Simulation summary

[PBEsol] antifluorite lithium sulphide (Fm3̄m), (111)-oriented surface, 6.6 Å thin film: computed E_g^dir = 3.505 eV
[PBEsol] ordered LiTa₀.₅Nb₀.₅O₃ (R3̄): harmonic mean of the directional hole effective masses = 1.696 m₀, G_H = 99.41 GPa, modulus of elasticity (Hill average) = 243.9 GPa, C11 = 270.2 GPa, C12 = 51.65 GPa
[PBEsol+D3] ordered In₀.₅Al₀.₅P₀.₅Sb₀.₃₇₅As₀.₁₂₅ (R3m), Mg_In (next to 3 P and 1 Sb), site fraction 1/8 (remark: doubtful: it includes the strain energy of another functional's geometry): substitution energy = -0.02 eV
[r2SCAN] Hf₃CN₂ (I4/mmm): DOS within ~0.2 eV of E_F = 0.229 states/eV per atom